G0W0@ωB97X-D3(BJ)//ωB97X-D3(BJ) predicts that gaseous Nb(SH)5 (name: pentakis(sulfanyl)niobium) (remark: not checked against measurements) has a binding energy of occupied level 7 (counted from the highest, with levels of like energy grouped) of 11.8 eV, a binding energy of occupied level 8 (counted from the highest, with levels of like energy grouped) of 13.5 eV, a binding energy of occupied level 9 (counted from the highest, with levels of like energy grouped) of 14.2 eV, a binding energy of occupied level 10 (counted from the highest, with levels of like energy grouped) of 14.7 eV, a binding energy of occupied level 11 (counted from the highest, with levels of like energy grouped) of 21.9 eV and a binding energy of occupied level 12 (counted from the highest, with levels of like energy grouped) of 22.4 eV.

G0W0@ωB97X-D3(BJ)//ωB97X-D3(BJ) predicts that gaseous Y(NMe2)2(OH) (name: bis(dimethylamido)(hydroxo)yttrium) (remark: not checked against measurements) has a binding energy of occupied level 7 (counted from the highest, with levels of like energy grouped) of 13.4 eV, a binding energy of occupied level 8 (counted from the highest, with levels of like energy grouped) of 14.6 eV, a binding energy of occupied level 9 (counted from the highest, with levels of like energy grouped) of 15.0 eV, a binding energy of occupied level 10 (counted from the highest, with levels of like energy grouped) of 15.0 eV, a binding energy of occupied level 11 (counted from the highest, with levels of like energy grouped) of 15.2 eV and a binding energy of occupied level 12 (counted from the highest, with levels of like energy grouped) of 15.6 eV.

G0W0@ωB97X-D3(BJ)//ωB97X-D3(BJ) gives gaseous LaCl3(SMe2) (name: trichloro(dimethyl sulfide)lanthanum) (remark: not checked against measurements) a binding energy of occupied level 7 (counted from the highest, with levels of like energy grouped) of 14.1 eV, a binding energy of occupied level 8 (counted from the highest, with levels of like energy grouped) of 15.5 eV, a binding energy of occupied level 9 (counted from the highest, with levels of like energy grouped) of 15.9 eV, a binding energy of occupied level 10 (counted from the highest, with levels of like energy grouped) of 16.4 eV, a binding energy of occupied level 11 (counted from the highest, with levels of like energy grouped) of 20.8 eV and a binding energy of occupied level 12 (counted from the highest, with levels of like energy grouped) of 22.8 eV.

G0W0@ωB97X-D3(BJ)//ωB97X-D3(BJ) gives gaseous BF3(NCMe) (name: (acetonitrile)trifluoroboron) a binding energy of occupied level 7 (counted from the highest, with levels of like energy grouped) of 17.7 eV, a binding energy of occupied level 8 (counted from the highest, with levels of like energy grouped) of 18.0 eV, a binding energy of occupied level 9 (counted from the highest, with levels of like energy grouped) of 18.8 eV and a binding energy of occupied level 10 (counted from the highest, with levels of like energy grouped) of 20.0 eV.